Q: What does r²SCAN+rVV10 give for the reaction O-H* + O-AlMe2* → (O)2AlMe* + CH4 (later ligand exchange; following O-H* + AlMe3 → O-AlMe2* + CH4; the grafted Al is bonded to two O and one OH of the surface) on hydroxylated m-HfO2(001) with 7.6 bridging OH per nm² (1.06 nm² cell)?
A: The TS bond length of the new H-C bond is 1.39 Å, the TS bond length of the scissile O-H bond is 1.22 Å, the TS bond length of the scissile Al-C bond is 2.15 Å and the lower limit on νi of the TS imaginary mode is 1066 1/cm.

Q: What does r²SCAN+rVV10 give for the reaction C5H5* + H* → CpH (ligand's removal by adsorbed hydrogen; following CpH → C5H5* + H*) on clean Pt(111) (1.07 nm² cell) (remark: its electronic state is in doubt)?
A: The transition-state interatomic distance of the H–C bond made in the reaction is 1.65 Å, the TS bond length of the H–Pt bond that is cleaved is 5.03 Å, the TS bond length r(C–Pt), shortest of 5 bonds broken in the reaction is 2.09 Å, the TS bond length r(C–Pt), longest of 5 bonds broken in the reaction is 2.85 Å and the minimum possible magnitude of the imaginary frequency at the saddle point is 740 1/cm.